[DFT-r2SCAN] Rh2NiAl4 (R-3m), (11-20) surface, 10.3 Å film: surface energy = 1.85 J/m2
[DFT-r2SCAN] NiRuSrSi2 (I-4m2), (1 0 0)-oriented surface, 6.0 Å slab: surface energy = 1.56 J/m2
[r2SCAN+SOC] Sc3GeS2 (P-3m1), (11-20)-oriented surface, 5.6 Å slab (remark: doubtful: it includes the strain energy of another functional's geometry): surface energy = 1.36 J/m2
[SevenNet-0 (machine-learned potential)] InCu3Se4 (I-42m), (1 0 0)-oriented surface, 5.6 Å slab: surface energy = 0.59 J/m2
[r2SCAN+SOC] Ga2Sc5N7 (C2/m), (1 0 0)-oriented surface, 9.8 Å slab (remark: doubtful: the cell, or its vacuum, may be too small for this result): surface energy = 1.61 J/m2
[MACE-MPA-0 (machine-learned potential)] IrBaGeO6 (P312), (11-20)-oriented surface, 10.2 Å slab (remark: not the ground state): surface energy = 0.66 J/m2
[BEEF-vdW] BaFeP (P4/nmm), (101) surface, 10.6 Å film (remark: doubtful: it includes the strain energy of another functional's geometry): surface energy = 0.89 J/m2
[DFT-HSE06] ScFrSe2 (P63/mmc), (11-20)-oriented surface, 8.0 Å slab: surface energy = 0.27 J/m2
[MACE-MPA-0 (machine-learned potential)] BiRu2O6 (P-31m), (11-20)-oriented surface, 5.2 Å slab: surface energy = 0.70 J/m2
[DFT-r2SCAN] WSi2C3 (I-4m2), (1 0 0)-oriented surface, 6.2 Å slab: surface energy = 1.88 J/m2
[DFT (LDA)] In5P4Sb (Imm2), (1 0 0)-oriented surface, 8.5 Å slab (remark: doubtful: it includes the strain energy of another functional's geometry): surface energy = 0.72 J/m2
[MS0] La2Pd2Sn (P4/mbm), (101) surface, 12.2 Å film (remark: doubtful: it includes the strain energy of another functional's geometry): surface energy = 1.05 J/m2
[MACE-MPA-0 (machine-learned potential)] L12 Ir3Ta (Pm-3m), (3 1 1)-oriented surface, 7.0 Å slab: surface energy = 3.09 J/m2
[DFT-PBEsol] Pt4Mo5 (I4/mmm), (1 1 0)-oriented surface, 5.9 Å slab: surface energy = 2.47 J/m2
[PET-MAD-S 1.6 (machine-learned potential)] Ga2BAs2Sb (Imm2), (1 0 0)-oriented surface, 9.7 Å slab: surface energy = 0.74 J/m2
[DFT-HSE06] Zr4Mg3 (I4/mmm), (0 0 1)-oriented surface, 16.9 Å slab (remark: doubtful: it includes the strain energy of another functional's geometry): surface energy = 0.96 J/m2
[DFT-HSE06] ZnCu2Sr2O2S2 (I4/mmm), (1 0 0)-oriented surface, 4.0 Å slab: surface energy = 0.73 J/m2
[DFT-PBEsol] Al8Ti (I4/mmm), (1 0 0)-oriented surface, 8.6 Å slab: surface energy = 1.14 J/m2
[DFT-r2SCAN] MgHf4Zr5 (P4/mmm), (101) surface, 9.3 Å film: surface energy = 1.79 J/m2
[DFT (LDA)] Sc3NiAl3Si2 (P-62m), (10-10) surface, 5.7 Å film (remark: doubtful: it includes the strain energy of another functional's geometry): surface energy = 1.72 J/m2
[HSEsol] Mo2Ta5 (I4/mmm), (0 0 1)-oriented surface, 11.4 Å slab (remark: doubtful: it includes the strain energy of another functional's geometry): surface energy = 3.18 J/m2
[DFT-r2SCAN] W4Nb (C2/m), (1 1 0)-oriented surface, 4.2 Å slab: surface energy = 3.55 J/m2
[DFT (LDA)] RuGeSi (P4/nmm), (001) surface, 21.5 Å film (remark: doubtful: it includes the strain energy of another functional's geometry): surface energy = 1.31 J/m2
[DFT-HSE06] Ni2ScGe2 (I4/mmm), (1 0 0)-oriented surface, 3.9 Å slab (remark: doubtful: it includes the strain energy of another functional's geometry): surface energy = 1.43 J/m2
[PET-OMat-S (machine-learned potential)] IrTi2 (I4/mmm), (1 0 0)-oriented surface, 4.6 Å slab: surface energy = 2.58 J/m2
[DFT-PBEsol] Ni2TiSi6 (P-3m1), (10-10)-oriented surface, 6.4 Å slab: surface energy = 1.68 J/m2
[r2SCAN+rVV10] Pd2Co3Fe (P-3m1), (10-10)-oriented surface, 6.8 Å slab (remark: doubtful: it includes the strain energy of another functional's geometry): surface energy = 2.20 J/m2
[AM05] Zn2AuNi3 (P4/mmm), (1 1 0)-oriented surface, 7.9 Å slab (remark: doubtful: it includes the strain energy of another functional's geometry): surface energy = 2.12 J/m2
[DFT (LDA)] δ-Pd2Al3 (P-3m1), (11-20) surface, 4.2 Å film (remark: doubtful: it includes the strain energy of another functional's geometry): surface energy = 1.61 J/m2
[DFT-r2SCAN] Au2CaSi2 (I4/mmm), (1 0 0)-oriented surface, 8.6 Å slab: surface energy = 0.96 J/m2
[r2SCAN+D3(BJ)] Sr2SiO4 (strontium orthosilicate) (P21/m), (1 1 0)-oriented surface, 7.7 Å slab (remark: doubtful: it includes the strain energy of another functional's geometry): surface energy = 1.30 J/m2
[DFT-HSE06] ZrPd4Al3 (R-3m), (10-10) surface, 5.0 Å film (remark: doubtful: it includes the strain energy of another functional's geometry): surface energy = 1.43 J/m2